Simulation summary

the nitrogen-on-oxygen substitutional defect in amorphous indium-gallium-zinc oxide (In:Ga:Zn molar ratio of 1:2:1) was studied in HISS (remark: a learned potential made the glass; not checked against measurements, and a related check on crystals missed; the sites that gave a value needn't be typical), where its σ(ΔE_rxn) over sites for filling V_O from ½N₂ (q = 0 → -1, E_F = E_C) equals 0.43 eV and its σ(ΔE_rxn) over sites for filling V_O from ½N₂ (q = +2 → -1, E_F = E_C) equals 0.57 eV. Within DD-PBE0, the nitrogen-on-oxygen substitutional defect in amorphous indium-gallium-zinc oxide (In:Ga:Zn molar ratio of 4:2:3) (remark: a learned potential made the glass; not checked against measurements, and a related check on crystals missed) is found to have a σ(ΔE_rxn) over sites for filling V_O from ½N₂ (q = 0 → -1, E_F = E_C) of 0.68 eV. a substitutional fluorine impurity (F_O) in low-density (5.24 g cm⁻³) amorphous InGaZnO₄ was studied in DFT-r2SCAN (remark: a learned potential made the glass; not checked against measurements), where its σ(ΔE_rxn) over sites for filling V_O from ½F₂ (q = 0 → +1, E_F = E_C) equals 0.38 eV and its σ(ΔE_rxn) over sites for filling V_O from ½F₂ (q = +2 → +1, E_F = E_C) equals 0.57 eV. Within DFT-r2SCAN, one F atom replacing one O atom in amorphous Ga-Zn oxide (Ga:Zn atomic ratio 1:5) (remark: a learned potential made the glass; not checked against measurements) is found to have a σ(ΔE_rxn) over sites for filling V_O from ½F₂ (q = 0 → +1, E_F = E_C) of 0.20 eV and a σ(ΔE_rxn) over sites for filling V_O from ½F₂ (q = +2 → +1, E_F = E_C) of 0.47 eV. F on O's site in amorphous In-Zn oxide (In:Zn = 1:1) was studied in DFT-HSE06 (remark: a learned potential made the glass; not checked against measurements; the sites that gave a value needn't be typical), where its σ(ΔE_rxn) over sites for filling V_O from ½F₂ (q = 0 → +1, E_F = E_C) equals 0.39 eV. Within HISS, one F atom replacing one O atom in amorphous In-Ga oxide (In:Ga atomic ratio 3:1) (remark: a learned potential made the glass; not checked against measurements) is found to have a σ(ΔE_rxn) over sites for filling V_O from ½F₂ (q = +2 → +1, E_F = E_C) of 0.45 eV. Within DFT-r2SCAN, the O-site Cl dopant in a-Ga₂O₃ (remark: a learned potential made the glass; not checked against measurements) is found to have a σ(ΔE_rxn) over sites for filling V_O from ½Cl₂ (q = 0 → +1, E_F = E_C) of 0.64 eV and a σ(ΔE_rxn) over sites for filling V_O from ½Cl₂ (q = +2 → +1, E_F = E_C) of 0.96 eV. the chlorine-on-oxygen substitutional defect in amorphous indium-gallium-zinc oxide (In:Ga:Zn molar ratio of 3:1:1) was studied in HISS (remark: a learned potential made the glass; not checked against measurements), where its σ(ΔE_rxn) over sites for filling V_O from ½Cl₂ (q = 0 → +1, E_F = E_C) equals 0.72 eV and its σ(ΔE_rxn) over sites for filling V_O from ½Cl₂ (q = +2 → +1, E_F = E_C) equals 0.64 eV. Within HISS, the fluorine-on-oxygen substitutional defect in amorphous indium-gallium-zinc oxide (In:Ga:Zn molar ratio of 1:1:2) (remark: a learned potential made the glass; not checked against measurements) is found to have a σ(ΔE_rxn) over sites for filling V_O from ½F₂ (q = 0 → +1, E_F = E_C) of 0.39 eV and a σ(ΔE_rxn) over sites for filling V_O from ½F₂ (q = +2 → +1, E_F = E_C) of 0.57 eV. F on O's site in amorphous In-Ga-Zn oxide (In:Ga:Zn = 2:1:3) was studied in HSE06 (relaxed in HSE06) (remark: a learned potential made the glass; not checked against measurements; the sites that gave a value needn't be typical), where its σ(ΔE_rxn) over sites for filling V_O from ½F₂ (q = +2 → +1, E_F = E_C) equals 0.44 eV. the chlorine-on-oxygen substitutional defect in amorphous indium-gallium-zinc oxide (In:Ga:Zn molar ratio of 4:1:1) was studied in HISS (remark: a learned potential made the glass; not checked against measurements; the sites that gave a value needn't be typical), where its σ(ΔE_rxn) over sites for filling V_O from ½Cl₂ (q = +2 → +1, E_F = E_C) equals 0.76 eV. Cl on O's site in amorphous In-Ga-Zn oxide (In:Ga:Zn = 1:3:2) was studied in HISS (remark: a learned potential made the glass; not checked against measurements), where its σ(ΔE_rxn) over sites for filling V_O from ½Cl₂ (q = 0 → +1, E_F = E_C) equals 0.42 eV and its σ(ΔE_rxn) over sites for filling V_O from ½Cl₂ (q = +2 → +1, E_F = E_C) equals 0.73 eV. the nitrogen-on-oxygen substitutional defect in amorphous indium-gallium-zinc oxide (In:Ga:Zn molar ratio of 10:1:1) was studied in DD-PBE0 (remark: a learned potential made the glass; not checked against measurements, and a related check on crystals missed; the sites that gave a value needn't be typical), where its σ(ΔE_rxn) over sites for filling V_O from ½N₂ (q = 0 → -1, E_F = E_C) equals 0.50 eV and its σ(ΔE_rxn) over sites for filling V_O from ½N₂ (q = +2 → -1, E_F = E_C) equals 0.69 eV. Within HISS, one Cl atom replacing one O atom in amorphous In-Ga oxide (In:Ga atomic ratio 1:1) (remark: a learned potential made the glass; not checked against measurements; the sites that gave a value needn't be typical) is found to have a σ(ΔE_rxn) over sites for filling V_O from ½Cl₂ (q = 0 → +1, E_F = E_C) of 0.64 eV. the nitrogen-on-oxygen substitutional defect in amorphous indium-gallium-zinc oxide (In:Ga:Zn molar ratio of 3:2:1) was studied in DD-PBE0 (remark: a learned potential made the glass; not checked against measurements, and a related check on crystals missed), where its σ(ΔE_rxn) over sites for filling V_O from ½N₂ (q = 0 → -1, E_F = E_C) equals 0.49 eV and its σ(ΔE_rxn) over sites for filling V_O from ½N₂ (q = +2 → -1, E_F = E_C) equals 0.65 eV. the fluorine-on-oxygen substitutional defect in amorphous indium-gallium-zinc oxide (In:Ga:Zn molar ratio of 5:1:6) was studied in DD-PBE0 (remark: a learned potential made the glass; not checked against measurements; the sites that gave a value needn't be typical), where its σ(ΔE_rxn) over sites for filling V_O from ½F₂ (q = +2 → +1, E_F = E_C) equals 0.41 eV. the nitrogen-on-oxygen substitutional defect in amorphous indium-gallium-zinc oxide (In:Ga:Zn molar ratio of 2:1:2) was studied in DD-PBE0 (remark: a learned potential made the glass; not checked against measurements, and a related check on crystals missed), where its σ(ΔE_rxn) over sites for filling V_O from ½N₂ (q = 0 → -1, E_F = E_C) equals 0.49 eV and its σ(ΔE_rxn) over sites for filling V_O from ½N₂ (q = +2 → -1, E_F = E_C) equals 0.80 eV. one N atom replacing one O atom in amorphous In-Zn oxide (In:Zn atomic ratio 2:1) was studied in DFT-r2SCAN (remark: a learned potential made the glass; not checked against measurements, and a related check on crystals missed; the sites that gave a value needn't be typical), where its σ(ΔE_rxn) over sites for filling V_O from ½N₂ (q = 0 → -1, E_F = E_C) equals 0.60 eV. Within DD-PBE0, the fluorine-on-oxygen substitutional defect in amorphous indium-gallium-zinc oxide (In:Ga:Zn molar ratio of 1:1:4) (remark: a learned potential made the glass; not checked against measurements; the sites that gave a value needn't be typical) is found to have a σ(ΔE_rxn) over sites for filling V_O from ½F₂ (q = 0 → +1, E_F = E_C) of 0.30 eV and a σ(ΔE_rxn) over sites for filling V_O from ½F₂ (q = +2 → +1, E_F = E_C) of 0.19 eV. one Cl atom replacing one O atom in amorphous In-Zn oxide (In:Zn atomic ratio 1:2) was studied in HISS (remark: a learned potential made the glass; not checked against measurements; the sites that gave a value needn't be typical), where its σ(ΔE_rxn) over sites for filling V_O from ½Cl₂ (q = 0 → +1, E_F = E_C) equals 0.38 eV and its σ(ΔE_rxn) over sites for filling V_O from ½Cl₂ (q = +2 → +1, E_F = E_C) equals 0.59 eV. Within DFT-HSE06, one N atom replacing one O atom in amorphous In-Zn oxide (In:Zn atomic ratio 5:1) (remark: a learned potential made the glass; not checked against measurements, and a related check on crystals missed; the sites that gave a value needn't be typical) is found to have a σ(ΔE_rxn) over sites for filling V_O from ½N₂ (q = +2 → -1, E_F = E_C) of 0.55 eV and a σ(ΔE_rxn) over sites for filling V_O from ½N₂ (q = 0 → -1, E_F = E_C) of 0.75 eV. Within DFT-r2SCAN, the chlorine-on-oxygen substitutional defect in amorphous indium-gallium-zinc oxide (In:Ga:Zn molar ratio of 2:1:1) (remark: a learned potential made the glass; not checked against measurements) is found to have a σ(ΔE_rxn) over sites for filling V_O from ½Cl₂ (q = 0 → +1, E_F = E_C) of 0.56 eV and a σ(ΔE_rxn) over sites for filling V_O from ½Cl₂ (q = +2 → +1, E_F = E_C) of 0.67 eV. the nitrogen-on-oxygen substitutional defect in amorphous indium-gallium-zinc oxide (In:Ga:Zn molar ratio of 2:3:1) was studied in HISS (remark: a learned potential made the glass; not checked against measurements, and a related check on crystals missed; the sites that gave a value needn't be typical), where its σ(ΔE_rxn) over sites for filling V_O from ½N₂ (q = 0 → -1, E_F = E_C) equals 0.60 eV and its σ(ΔE_rxn) over sites for filling V_O from ½N₂ (q = +2 → -1, E_F = E_C) equals 1.05 eV. the chlorine-on-oxygen substitutional defect in amorphous indium-gallium-zinc oxide (In:Ga:Zn molar ratio of 1:3:6) was studied in DD-PBE0 (remark: a learned potential made the glass; not checked against measurements), where its σ(ΔE_rxn) over sites for filling V_O from ½Cl₂ (q = 0 → +1, E_F = E_C) equals 0.78 eV and its σ(ΔE_rxn) over sites for filling V_O from ½Cl₂ (q = +2 → +1, E_F = E_C) equals 0.59 eV. Cl on O's site in amorphous In-Ga oxide (In:Ga = 1:2) was studied in DFT-r2SCAN (remark: a learned potential made the glass; not checked against measurements), where its σ(ΔE_rxn) over sites for filling V_O from ½Cl₂ (q = 0 → +1, E_F = E_C) equals 0.93 eV and its σ(ΔE_rxn) over sites for filling V_O from ½Cl₂ (q = +2 → +1, E_F = E_C) equals 0.75 eV. N on O's site in amorphous In-Ga-Zn oxide (In:Ga:Zn = 5:1:3) was studied in DFT-HSE06 (remark: a learned potential made the glass; not checked against measurements, and a related check on crystals missed; the sites that gave a value needn't be typical), where its σ(ΔE_rxn) over sites for filling V_O from ½N₂ (q = 0 → -1, E_F = E_C) equals 0.87 eV and its σ(ΔE_rxn) over sites for filling V_O from ½N₂ (q = +2 → -1, E_F = E_C) equals 0.88 eV.